Computed values

YAl in No. 63 / GGA-PBEsol / density of electronic states g(E) within roughly 0.2 eV on either side of the Fermi level 1.180 states/eV per atom / Fermi velocity averaged over the Fermi surface 2.694 10⁵ m/s / G_H 36.76 GPa / polycrystalline Young's modulus (Hill) 92.02 GPa / polycrystalline Poisson's ratio ν (Hill average) 0.252 / polycrystalline longitudinal sound velocity 5.235 km s⁻¹
ZnTe (zinc telluride) in No. 166 / rev-vdW-DF2 / volumetric mass density 5.706 g/cm^3 / average distance from each atom to its closest neighbor 2.670 Å / cell parameter a 4.307 Å / c-axis lattice parameter 20.97 Å / mean distance d_avg of the 4 nearest atoms from the Zn site 2.706 Å [measured: ZnTe (zincblende, F-43m): density = 5.7 g/cm³]